Task: estimate the DFT (PBE) result for hafnium nickel germanide (HfNiGe2) [Pmn21] (+2.4% uniaxial deformation along [001]).
Answer: density of electronic states g(E) within roughly 0.2 eV on either side of the Fermi level 0.405 states/eV per atom

Task: estimate the DFT (PBEsol) result for NiAl3 [R-3m] (+0.75% biaxial strain in the (0001) plane).
Answer: density of electronic states g(E) within roughly 0.2 eV on either side of the Fermi level 0.317 states/eV per atom, E(ε) − E(0) 0.870 meV atom⁻¹ and mean in-plane stress σ∥ (positive = tensile) 1.232 GPa